Simulation summary

We ran DFT-r2SCAN on an unsupported (111) film with a thickness of 0.62 nm, made of Cu (space group Fm-3m) (3 atomic planes, ordered array of 9 H adatoms per nm² on the upper surface, at 300 K, current flow in the [10-1] direction) (remark: not checked against measurements) and found that its conductance per unit width in the ballistic limit is 5.01 G₀/nm, its specific ballistic conductance G<sub>b</sub>/A is 0.627 ×10¹⁵ S/m², its Sharvin conductance per unit area relative to the bulk value is 0.534, its conductivity relative to bulk at the same constant relaxation time is 0.394 and its ballistic conductance normalised by that of the bare film for the same transport direction is 0.481.
We ran r2SCAN+rVV10 on a short-circuited TiN(111)/Hf<sub>0.5</sub>Zr<sub>0.5</sub>O<sub>2</sub>(001)/TiN(111) capacitor with a polar Pca2_1 film and Ti-terminated electrodes (8 cation planes thick, ordered alloy, rock-salt TiN strained to fit the film, abrupt single-domain model, polarization counted from cubic fluorite, with Ti in place of all the outermost cations at its top interface, polarized toward the top interface, planes counted from the interface that the polarization points away from) (remark: not checked against measurements; the film became distorted at an interface) and found that its polar cation–anion off-centring along the film normal in cation layer 2 is 0.26 Å, its polar cation–anion off-centring along the film normal in cation layer 3 is 0.27 Å, its polar cation–anion off-centring along the film normal in cation layer 4 is 0.28 Å, its polar cation–anion off-centring along the film normal in cation layer 5 is 0.28 Å, its polar cation–anion off-centring along the film normal in cation layer 6 is 0.27 Å and its polar cation–anion off-centring along the film normal in cation layer 7 is 0.26 Å.
When A15 Mo3Si (space group Pm-3n) (averaged over orientations, single crystal with fully diffuse surfaces) is calculated with RPBE + a Boltzmann size-effect model (remark: not checked against measurements; its bulk resistivity comes from a calculation that missed its lab check), the thin-film resistivity at 295 K and 5 nm thickness is 23.6 μΩ cm, the thin-film resistivity at 295 K and 10 nm thickness is 18.9 μΩ cm, the thin-film resistivity at 295 K and 20 nm thickness is 16.5 μΩ cm and the thin-film resistivity at 295 K and 50 nm thickness is 15.1 μΩ cm.
When a nickel atom occupying a carbon lattice site in 3C-CSi (space group F-43m) (neutral charge state, defect density 1×10²⁰ cm⁻³) is calculated with PBEsol (partly with r2SCAN force constants) + T-matrix and Boltzmann transport (remark: the same calculation in r2SCAN missed its lab check; from a small supercell, whose images affect the defect strongly; the force constants are rough), the average phonon-defect relaxation rate 1/τ at 2 THz, force-constant change only is 19 ns⁻¹, the average phonon-defect relaxation rate 1/τ at 3 THz, force-constant change only is 520 ns⁻¹, the average phonon-defect relaxation rate 1/τ at 4 THz, force-constant change only is 310 ns⁻¹, the average phonon-defect relaxation rate 1/τ at 6 THz, force-constant change only is 230 ns⁻¹, the average phonon-defect relaxation rate 1/τ at 8 THz, force-constant change only is 170 ns⁻¹ and the average phonon-defect relaxation rate 1/τ at 12 THz, force-constant change only is 150 ns⁻¹.
We ran RPBE//rev-vdW-DF2 on the reaction Ni(CH<sub>2</sub>CHCH<sub>2</sub>)<sub>2</sub>* + H* → Ni(CH<sub>2</sub>CHCH<sub>2</sub>)* + CH<sub>3</sub>CHCH<sub>2</sub>* on Si-terminated NiSi<sub>2</sub>(111) (remark: this method puts whole depositions too far uphill) and found that its reaction energy E<sub>rxn</sub>, non-interacting separate adsorbates is -0.85 eV.
When the band of the bend of SiH bonded to Ru and three Si (the higher in wavenumber of 2 such; one mode per cell) at the reacting site after the step Si-H* + RuCp2 → Si-Ru(C5H5)* + CpH on Si(100)-(2×1):H with one H bonded to each Si of every dimer (1.2 nm² per periodic cell) is calculated with rev-vdW-DF2 (remark: the product may have lower forms), the ω<sub>harm</sub> is 733 cm⁻¹.
We ran TASK on r2SCAN geometries on Si-doped GaAs (F-43m, 6.25% of Ga sites substituted, 1.4×10²¹ cm⁻³) (periodic dopants in charge state q = 0, undoped lattice parameters from r2SCAN, w/o SOC) (remark: not checked against measurements; the sampled k-points may miss some valleys) and found that its height of the Fermi level above the conduction band bottom is 0.779 eV.
When an adlayer of RuCp on Al-terminated RuAl(100) (1.61 nm² cell) is calculated with RPBE//rev-vdW-DF2 (remark: not checked against measurements; the program warned about an electronic state), the average formation energy per adsorbed species at 4.3 per square nanometre, referred to solid ruthenium and the gases CH<sub>4</sub> and H<sub>2</sub> is 6.84 eV.
We ran DFT-r2SCAN on an In atom (neighbours O at 2.11, 2.13, 2.17, 2.17, 2.23 and 2.36 Å; nearest metal Zn at 2.92 Å; 5.3 Å from the defect) at an O vacancy (charge +1; the missing O was bonded to 2 In and 1 Ga; nearest metals Ga at 1.9 Å, In at 2.2 Å, In at 2.3 Å, Zn at 2.9 Å and In at 3.7 Å) in non-crystalline In–Ga–Zn oxide with [In]:[Ga]:[Zn] = 1:2:1 (remark: a learned potential made the glass; this form is never the stable one in HSE06) and found that its integrated s spin density within the atom's PAW sphere is 0.002 electrons, its p-electron spin moment of the atom within its PAW sphere is 0.002 electrons and its atomic d spin population ρ<sub>d</sub> within the PAW radius is 0.001 electrons.
We ran B2GP-PLYP-D3(BJ)//ωB97X-D3(BJ) on the gas-phase dissociative electron attachment e⁻ + Nb(SH)4 → Nb(SH)3 + SH⁻ (remark: not checked against measurements) and found that its 0 K thermochemical limit for the reaction is 1.44 eV.
When a defect pair of a magnesium atom occupying a zinc lattice site and the hydrogen interstitial in GaInO<sub>4</sub>Zn (space group P2/m) (Ga and Zn ordered in rows, charge +1, atom: Mg with 5 O at 1.94 to 2.16 Å, part of the defect) is calculated with PBEsol ΔSCF on r2SCAN geometries (remark: such values missed their lab check, which had only other elements; the frozen core may make Mg's shifts 10 to 20% too large), the ΔE<sub>B</sub>(Mg 2p) relative to Mg_Zn (q = 0) is 0.62 eV.
We ran rev-vdW-DF2 on BH<sub>2</sub>Cl adsorbed on the Mo(321) surface (remark: some starts fell apart, so it may be short-lived) and found that its vibrational zero-point energy change accompanying adsorption is 0.03 eV, its net Bader charge of the adsorbate is -0.78 e, its work-function difference between the surface with and without the adsorbate, one adsorbate per 1.11 nm² is 0.03 eV and its harmonic ν<sub>max</sub> of the adsorbate is 2056 cm⁻¹.
When the reaction Hf(OiPr)4 → Hf(OiPr)3* + OiPr* (Hf(OiPr)4 = tetraisopropoxohafnium) on a-MoO<sub>3</sub> surface (4.1 OH nm⁻²) representing the native oxide of molybdenum (in-plane cell area 1.46 nm²) is calculated with optB88-vdW//r2SCAN+rVV10 (remark: r2SCAN+rVV10 missed its lab check on barriers; from a constrained structure, not a true saddle; includes a rearrangement of the surface; one patch of a glass that a learned potential made), the activation barrier from the adsorbed state is 0.36 eV.
We ran LAK + Landauer transport on Ni substituting for Si at the (101) twin boundary in MnP-type NiSi (0.99 solute atoms per nm²) (remark: the same calculation in r2SCAN missed its lab check on pure metals' clean boundaries; a lower structure may exist; may not be converged) and found that its additional specific resistance due to the solute is 0.7 fΩ m², its area-normalized resistance is 2.45 fΩ m², its mean reflection coefficient for electrons is 60.2 % and its areal Landauer conductance is 0.2459 ×10¹⁵ S/m².
When the dissociation of an isolated HfH<sub>2</sub>F<sub>2</sub> molecule into HfHF<sub>2</sub> and H⁻ upon capture of a free electron is calculated with ωB97M-V//ωB97X-D3(BJ) (remark: not checked against measurements), the 0 K thermochemical limit for the reaction is 2.70 eV.
We ran r2SCAN ΔSCF on an O atom (neighbours Zn at 1.95 Å (which has 4 O), Ga at 1.96 Å (5 O), Zn at 1.97 Å (4 O), Zn at 2.07 Å (4 O)) in non-crystalline In–Ga–Zn oxide with [In]:[Ga]:[Zn] = 3:1:2 (defect-free, melt-quenched sample 7) (remark: not checked against measurements; a learned potential made the glass) and found that its core-electron binding energy shift ΔCEBE of O 1s from the O mean in the defect-free film is 0.55 eV.
When an O vacancy with 2 Al in place of 2 Hf beside it near the interface of monoclinic HfO2(001) on amorphous SiO2 (within monoclinic HfO<sub>2</sub>, 0.7 Å away from interface no. 1) is calculated with DFT-HSE06 (remark: one site in one model; a metastable level; this method missed its lab check), the ε(+2/+1) − E<sub>VBM</sub> (monoclinic HfO<sub>2</sub>) is 1.39 eV, the ε(+1/0) − E<sub>VBM</sub> (monoclinic HfO<sub>2</sub>) is 1.21 eV and the ε(-1/-2) − E<sub>VBM</sub> (monoclinic HfO<sub>2</sub>) is 4.82 eV.
We ran HSE06+D3(BJ)//r2SCAN+rVV10 on Pt/Ge(100)-p(2×2) (single adatom, clean surface with buckled dimers) (any adsorbate–surface reaction included) (remark: the same calculation in r2SCAN+rVV10 missed its lab check; an atom lies within the surface; it reacts with the surface, and a lower structure may well be missing) and found that its adatom binding energy E<sub>b</sub>, free-atom reference (positive = bound) is 4.89 eV.
We ran rev-vdW-DF2 on the reaction Ir(EtCp)* + H* → Ir* + EtCpH* on Si-terminated IrSi(011) (axes b < a < c) (EtCpH: 1-ethylcyclopentadiene) (remark: this method puts whole depositions too far uphill) and found that its reaction energy E<sub>rxn</sub>, non-interacting separate adsorbates is 1.03 eV.
We ran binary-encounter-Bethe (BEB) theory on Hartree-Fock orbitals with an ωB97M-V threshold on gaseous NiO(OH) (name: hydroxooxonickel) (remark: not checked against measurements; its ionization threshold is unsure; Hartree-Fock's electronic state may differ from DFT's) and found that its total cross section for ionization by electron impact at 12 eV is 0.0880 Å², its total cross section for ionization by electron impact at 15 eV is 0.482 Å², its total cross section for ionization by electron impact at 20 eV is 1.49 Å², its total cross section for ionization by electron impact at 30 eV is 3.18 Å², its total cross section for ionization by electron impact at 50 eV is 4.94 Å² and its total cross section for ionization by electron impact at 70 eV is 5.63 Å².
We ran DFT-r2SCAN on an O atom (bonded to 4 In at 2.16 to 2.48 Å) in amorphous indium-zinc oxide (1:1 In:Zn) (defect-free, melt-quenched sample 2) (remark: such values missed their lab check; a learned potential made the glass) and found that its ¹⁷O quadrupolar coupling constant C_Q is 2.89 MHz and its asymmetry parameter of the nuclear quadrupole interaction is 0.74.
We ran DFT-r2SCAN on polar orthorhombic (Pca21) HfO<sub>2</sub> with Dy on 6.25% of the cation sites and compensating vacancies on 1.56% of the O sites (fully relaxed (zero stress), one Hf<sub>30</sub>Dy<sub>2</sub>O<sub>63</sub> SQS realization, single ferroelectric domain, Voigt axes 1 ∥ long lattice vector and 3 ∥ P counted from fluorite) (remark: not checked against measurements) and found that its second-order elastic constant C44 is 90 GPa, its second-order elastic constant C55 is 80 GPa and its second-order elastic constant C66 is 120 GPa.
When an oxygen vacancy in tetragonal rutile O<sub>2</sub>Sn (charge +1, spin 1/2, about C2v symmetry, nucleus: Sn with 6 O at 2.05 to 2.08 Å, 3.78 Å from the atom with the most spin, mean of 2 alike) is calculated with DFT-HSE06 (remark: the isotropic part lacks core polarization), the smallest-magnitude ¹¹⁹Sn A-tensor principal component is -174 MHz, the principal ¹¹⁹Sn hyperfine coupling constant of intermediate magnitude is -174 MHz and the principal ¹¹⁹Sn hyperfine coupling constant of largest magnitude is -174 MHz.
When (ethylcyclopentadienyl)(pyrrolyl)ruthenium adsorbed on amorphous HfO<sub>2</sub> with 6.7 OH/nm² (in-plane cell area 1.19 nm²) is calculated with optB88-vdW//r2SCAN+rVV10 (remark: not checked against measurements; one patch of a glass that a learned potential made), the energy change on adsorption of the intact molecule (negative if bound) is -1.96 eV.